First-principles data

Crystal & Space group & Method & Remark & Result \\
\hline
CdHg3Se2Te2 & Cmm2 & revPBE0 & doubtful: the run may have ended in a false, metastable or unconverged electronic or spin state & theoretical minimum direct band gap 0.479 eV \\
NbTaMo$_4$ & Cmmm & DFT-r2SCAN & - & average DOS within approximately ±0.2 eV of the Fermi level 0.409 states/eV per atom; directionally averaged bare plasma frequency 6.976 eV; product of resistivity and electron mean free path, averaged over directions 9.124 10⁻¹⁶ Ω m² \\
Lu$_4$SiGe$_3$O$_{14}$ & R$\bar{3}$m & SCAN+rVV10 & doubtful: it includes the strain energy of another functional's geometry & enthalpy of formation -3.1 eV per atom \\
MoPd & Pmma & DFT-r2SCAN & - & ρ$_{calc}$ 11.22 g/cm^3; mean nearest-neighbour distance 2.719 Å; unit-cell parameter a 4.454 Å; lattice constant b 2.719 Å; c-axis length 4.945 Å; average distance from the Pd site to its 12 nearest neighbors 2.769 Å \\